First-principles data

4H-CSi (P6$_3$mc), vacancy-Al pair (Va$_{Si}$–Al$_{Si}$), hk configuration on Si sites, total magnetic moment 3 μ_B for q = -2 and 2 μ_B for q = -3 by HSE06 hybrid DFT (remark: the spin is unsure; the pair isn't bound at some charges) → transition level above valence band (-2/-3) 2.72 eV, transition level below conduction band (-2/-3) 0.42 eV
zircon-type HfO$_4$Si, interstitial W atom by HSE06 hybrid DFT (remark: a lower state may be missing; spin-orbit coupling matters here, and is left out; less sure for a partly filled d or f shell; a charge may not be stable; the host's gap may be too narrow; this method missed its lab check) → transition level above valence band (+5/+4) 2.52 eV, transition level below conduction band (+5/+4) 4.72 eV, transition level above valence band (+4/+3) 2.75 eV, transition level below conduction band (+4/+3) 4.49 eV
wurtzite OZn (P6$_3$mc), substitutional Ir impurity at the Zn site, M$_{tot}$ = 0 μ_B at q = +3, M$_{tot}$ = 1 μ_B at q = +2 by DD-r2SCAN → transition level above valence band (+3/+2) 1.01 eV, transition level below conduction band (+3/+2) 2.34 eV
rhodium interstitial in hydrogenated SiCN glass, 21 at.% hydrogen, average of the lowest-energy sites of the cells by r2SCAN meta-GGA (remark: not checked against measurements; the glass is a bond-switching model; the guest binds to a flaw of the glass in some cells) → transition level above valence band (+3/+1) 0.09 eV, transition level above valence band (+1/-1) 0.90 eV
added Ni atom in a-Hf$_2$Si$_2$O$_5$N$_2$, average of the lowest-energy sites of the cells by r2SCAN meta-GGA (remark: not checked against measurements; a learned potential made the glass; charge or spin leaves the guest in some cells; inside a band) → transition level above valence band (+3/+2) -0.17 eV
monoclinic HfO2 (P21/c), Sn on Hf's site next to interstitial H, net spin 1 μB at charge 0 and 0 μB at charge -1, in a metastable form at charge 0 by HISS (remark: one charge is never the lowest (negative U); it has rearranged away from the named sites; this method missed its lab check) → transition level above valence band (0/-1) 3.24 eV, transition level below conduction band (0/-1) 3.33 eV
bixbyite In$_2$O$_3$, substitutional Ag impurity at the In site, In site with O coordination number 6 and average bond distance 2.18 Å, supercell moment 0 μB for charge +2, 1 μB for charge +1 by HSE06 hybrid DFT (remark: the host itself traps this carrier about as well) → transition level above valence band (+2/+1) 0.49 eV, transition level below conduction band (+2/+1) 2.11 eV
rutile GeO$_2$ (P4$_2$/mnm), substitutional Mo impurity at the Ge site, M$_{tot}$ = 1 μ_B at q = +1, M$_{tot}$ = 2 μ_B at q = 0 by r2SCAN meta-GGA (remark: this method missed its lab check) → transition level above valence band (+1/0) 1.79 eV, transition level below conduction band (+1/0) 0.71 eV
CF substituting for S in freestanding monolayer 2H-WS$_2$ by dielectric-dependent range-separated hybrid r2SCAN (remark: depends on the cell's size; a charge is only barely stable; such values missed their lab check) → transition level above valence band (+1/0) 0.10 eV, transition level below conduction band (+1/0) 2.83 eV, transition level relative to the vacuum level (+1/0) -6.33 eV
wurtzite AlN (P63mc), Ca on Al's site next to interstitial H, net spin 0 μB at charge 0 and 1 μB at charge -1, in a metastable form at charge -1 by r2SCAN meta-GGA (remark: one charge is never the lowest (negative U); this method missed its lab check) → transition level above valence band (0/-1) 4.83 eV, transition level below conduction band (0/-1) 0.07 eV
orthorhombic CN$_4$Si$_2$ (Aea2), interstitial Co atom by r2SCAN with HSE06 band edges (remark: a lower state may be missing; less sure for a partly filled d or f shell; an unsure finite-size correction; the carriers may be the host's own; a charge may not be stable; the host's gap may be too narrow) → transition level above valence band (-2/-3) 5.22 eV, transition level below conduction band (-2/-3) 0.56 eV
m-O$_2$Zr, substitutional As impurity at the O site, O site in a shell of 3 Zr, mean radius 2.09 Å, charge states +1 and 0 with net moments of 0 μB and 1 μB respectively, the +1 state being metastable by HSE06 hybrid DFT (remark: it has rearranged away from the named sites; one charge is never the lowest (negative U)) → transition level above valence band (+1/0) 3.74 eV, transition level below conduction band (+1/0) 1.55 eV
tetragonal ordered Mg$_{0.5}$Zn$_{0.5}$Se (P$\bar{4}$m2), substitutional P impurity at the Se site, alloy with ordered site occupancies by G0W0@r2SCAN + r2SCAN+rVV10 relaxation energies (remark: a charge may not be stable; the host's gap may be too narrow; not converged with the cell's size; not checked against measurements) → transition level above valence band (+2/0) 0.34 eV
beta-Ga$_2$O$_3$ (C2/m), Si-Li pair (Si$_{Ga}$–Li$_{Ga}$), ground-state configuration in each charge state by DD-r2SCAN (remark: its two charges lie on unlike sites or axes; not checked against measurements) → transition level above valence band (0/-1) 2.11 eV, pressure coefficient of the transition level's height above the valence band (0/-1) 7 meV/GPa, pressure coefficient of the transition level's depth below the conduction band (0/-1) 38 meV/GPa
cubic TeZn (F$\bar{4}$3m), substitutional Sb impurity at the Zn site, M$_{tot}$ = 1 μ_B at q = +2, M$_{tot}$ = 0 μ_B at q = +1 by HSE06 hybrid DFT → transition level above valence band (+2/+1) 0.11 eV, transition level below conduction band (+2/+1) 2.13 eV
tetragonal ordered In$_{0.5}$Al$_{0.5}$P (P$\bar{4}$m2), substitutional Ta impurity at the In site by DD-RSH-CAM (remark: spin-orbit coupling matters here, and is left out; less sure for a partly filled d or f shell) → transition level above valence band (+2/+1) 0.48 eV, transition level below conduction band (+2/+1) 1.90 eV, transition level above valence band (+1/0) 1.21 eV, transition level below conduction band (+1/0) 1.16 eV
α-GaN, vacancy-Fe pair (Va$_{N}$–Fe$_{Ga}$), total magnetization (μB): 5 for q = +3, 4 for q = +2, metastable minimum for q = +3 by HSE06 hybrid DFT (remark: one charge would lose its carrier to a band) → transition level above valence band (+3/+2) -0.09 eV, transition level below conduction band (+3/+2) 3.30 eV
orthorhombic Sb$_2$Se$_3$, substitutional Ti impurity at the Sb site, Wyckoff position 4c, coordinated by 5 Se at an average distance of 2.84 Å by HSE06 hybrid DFT (remark: a lower state may be missing; less sure for a partly filled d or f shell; this method missed its lab check) → transition level above valence band (+1/0) 0.88 eV, transition level below conduction band (+1/0) 0.56 eV
interstitial Ga atom in low-density a-SiO$_2$, average of the lowest-energy sites of the cells by r2SCAN+rVV10 on r2SCAN geometries (remark: not checked against measurements; the glass is a bond-switching model; inside a band) → transition level above valence band (+2/+1) -0.22 eV
rutile O$_2$Sn, substitutional Ni impurity at the Sn site, M$_{tot}$ = 3 μ_B at q = -1, M$_{tot}$ = 2 μ_B at q = -2 by DD-r2SCAN (remark: the spin is unsure) → transition level above valence band (-1/-2) 2.35 eV, transition level below conduction band (-1/-2) 1.64 eV
triclinic ordered GeSe$_{0.75}$S$_{0.25}$ (P$\bar{1}$), interstitial Mg atom, alloy with ordered site occupancies by DD-RSH-CAM (remark: a lower state may be missing; the guest may have taken a host atom's site; this method missed its lab check) → transition level above valence band (+2/0) 0.83 eV, transition level below conduction band (+2/0) 0.58 eV
wurtzite CdSe (P63mc), Sc on Cd's site by DD-RSH-CAM + a hydrogenic model with r2SCAN's band mass (remark: spin-orbit coupling matters here, and is left out; less sure for a partly filled d or f shell; this method missed its lab check) → transition level above valence band (+1/0) 2.09 eV, transition level below conduction band (+1/0) 0.02 eV
Ge-I, In-Ga pair (In$_{Ge}$–Ga$_{Ge}$), M$_{tot}$ = 1 μ_B at q = -1, M$_{tot}$ = 0 μ_B at q = -2 by r2SCAN meta-GGA (remark: a lower electronic state was found; the pair isn't bound at some charges; this method missed its lab check) → transition level above valence band (-1/-2) 0.27 eV, transition level below conduction band (-1/-2) 0.17 eV
one Ba interstitial in porous carbon-doped oxide (SiCOH) with a methyl-to-Si ratio of 2/3, average of the lowest-energy sites of the cells by r2SCAN meta-GGA (remark: not checked against measurements; the glass is a bond-switching model) → transition level above valence band (+2/0) 3.80 eV